Calculated properties

According to r²SCAN+rVV10, a trimethylindium molecule adsorbed on the bare (110) surface of In0.5Ga0.5As (coverage 0.69 × 10¹⁴ cm⁻², molecular state) (remark: partly dissociated, with a bond stretched by over 18%; the alloy is an ordered stand-in) has a q_ads (Bader, net) of 0.01 e and a vacuum energy level shift on adsorption of -0.49 eV.
According to rev-vdW-DF2, cyclo[C(CCH2)CCHCHCH] adsorbed on Al/Ni-terminated NiAl(110) has a total net Bader charge summed over the adsorbate atoms of -1.92 e, a work function change upon adsorption at one adsorbate per 0.94 nm² of -0.41 eV and a top harmonic vibrational frequency of the adsorbed species of 3122 cm-1.
At the rev-vdW-DF2 level, CH2CHC(O)CHC adsorbed on Ru(0001) shows a total net Bader charge summed over the adsorbate atoms of -1.09 e, a work function change upon adsorption at one adsorbate per 1.02 nm² of -0.51 eV and a top harmonic vibrational frequency of the adsorbed species of 3059 cm-1.
According to rev-vdW-DF2, Ir(CH3C(O)CC(CH3)O)(CO)2 adsorbed on the Ir(211) surface (remark: some starts fell apart, so it may be short-lived) has a total net Bader charge summed over the adsorbate atoms of -0.43 e, a work function change upon adsorption at one adsorbate per 1.82 nm² of -0.47 eV and a top harmonic vibrational frequency of the adsorbed species of 3062 cm-1.
According to r²SCAN+rVV10, SiMe3(NHSiMe3) adsorbed on amorphous SiO2 with 4.1 OH per nm² (coverage 0.69 × 10¹⁴ cm⁻², molecular state) (remark: one small patch, and a learned potential made the glass; the surface is metastable, as it has a lower form) has a q_ads (Bader, net) of 0.10 e and a vacuum energy level shift on adsorption of -0.28 eV.
According to rev-vdW-DF2, adsorbed CHOH on Rh(111) with preadsorbed CO at 9.9 per nm² (surface cell area 1.01 nm²) has a total net Bader charge summed over the adsorbate atoms of -0.03 e, a Δφ on adsorption of -0.49 eV and a top harmonic vibrational frequency of the adsorbed species of 3444 cm-1.
At the rev-vdW-DF2 level, CH2CH2OH adsorbed on Mo(110) with an Br precoverage of 5.3 nm⁻² (surface cell area 1.12 nm²) (remark: the layer rearranges into a higher form than its reference, and a lower one may exist) shows a total net Bader charge summed over the adsorbate atoms of -0.45 e, a Δφ on adsorption of -0.47 eV and a top harmonic vibrational frequency of the adsorbed species of 3595 cm-1.
According to r²SCAN+rVV10, AlEt3 adsorbed on amorphous InGaZnO4 with 6.9 OH per nm² (coverage 0.86 × 10¹⁴ cm⁻², molecular state) (remark: one small patch, and a learned potential made the glass; the surface is metastable, as it has a lower form; at best metastable, as a reacted form is lower in r2SCAN+rVV10) has a q_ads (Bader, net) of 0.02 e and a vacuum energy level shift on adsorption of 0.42 eV.
At the r²SCAN+rVV10 level, GaEt3 adsorbed on Si(100)-(2×1), with one NH2 and one H on each dimer, and every NH2 on the same side of the row (coverage 0.85 × 10¹⁴ cm⁻², molecular state) shows a q_ads (Bader, net) of -0.11 e and a vacuum energy level shift on adsorption of 0.68 eV.
At the r²SCAN+rVV10 level, ZrCl4 adsorbate on chlorinated P2_1/c HfO2(-111), 2.3 terminal and 6.9 bridging Cl nm⁻² (coverage 0.76 × 10¹⁴ cm⁻², molecular state) shows a q_ads (Bader, net) of -0.03 e and a vacuum energy level shift on adsorption of 0.69 eV.
At the rev-vdW-DF2 level, Ti(N(CH3)2)3 adsorbed on Si-terminated TiSi(210) (axes b < c < a) shows a total net Bader charge summed over the adsorbate atoms of 0.00 e, a work function change upon adsorption at one adsorbate per 1.95 nm² of -0.87 eV and a top harmonic vibrational frequency of the adsorbed species of 3031 cm-1.
At the rev-vdW-DF2 level, C2H2 adsorbed on the silicon-terminated (112) face of tetragonal MoSi2 already carrying 7.3 silicon adatoms per square nanometer (surface cell area 1.24 nm²) (remark: the surface itself rearranges; the layer rearranges into a lower form than its reference; the search may have missed a lower arrangement of the layer) shows a total net Bader charge summed over the adsorbate atoms of -1.36 e, a Δφ on adsorption of -0.25 eV and a top harmonic vibrational frequency of the adsorbed species of 3019 cm-1.
At the r²SCAN+rVV10 level, AlMe2Cl on clean NiO(100) (coverage 0.73 × 10¹⁴ cm⁻², molecular state) (remark: no Hubbard U) shows a q_ads (Bader, net) of 0.17 e, a vacuum energy level shift on adsorption of 0.30 eV and an adsorbate spin magnetic moment from Hirshfeld partitioning (absolute value) of 0.07 μB.
According to rev-vdW-DF2, the C2/HfSi(210) adsorption system (Si-terminated surface, crystal axes chosen so that b < c < a) has a total net Bader charge summed over the adsorbate atoms of -1.90 e, a work function change upon adsorption at one adsorbate per 1.07 nm² of 0.22 eV and a top harmonic vibrational frequency of the adsorbed species of 1436 cm-1.
According to r²SCAN+rVV10, SiMe3(NEt2) adsorbed on TiN(111), with a full layer of NH in the places of the next N (coverage 1.08 × 10¹⁴ cm⁻², molecular state) (remark: an idealized termination) has a q_ads (Bader, net) of 0.00 e and a ΔΦ of 0.03 eV.
According to rev-vdW-DF2, OH adsorbed on the O-precovered (10.4 nm⁻²), Ni/Si-terminated NiSi(111) surface (surface cell area 1.16 nm²) (remark: the surface itself rearranges; the layer rearranges into a lower form than its reference; the search may have missed a lower arrangement of the layer; may include a further rebuilding of the surface) has a total net Bader charge summed over the adsorbate atoms of -0.78 e, a Δφ on adsorption of -0.03 eV and a top harmonic vibrational frequency of the adsorbed species of 3723 cm-1.